Compound	Functional	W-C bond length to the leaving ligand in the reactant [Å]	Total WMBO to the leaving ligand	Relaxed force constant (1/compliance constant) of the scissile bond [N/m]	Atoms-in-molecules (AIM) charge on the leaving ligand in the reactant [e]	Electronic dissociation energy to unrelaxed fragments [kJ/mol]
gas-phase reaction W(CO)5(NH3) → W(CO)4(NH3) + CO	PBE0-D3(BJ)	2.036	0.87	245	-0.32	225
gas-phase reaction W(CF3)Cl5 → WCl5 + CF3	PBE0-D3(BJ)	2.260	0.64	143	-0.38	161